Sn6SiS6O2 (Imm2) | rVV10 (remark: doubtful: the cell and its end members may not have kept one structure) | energy of mixing from Sn6SiO8 and Sn6SiS8 in the F-43m structure: -21.60 meV/atom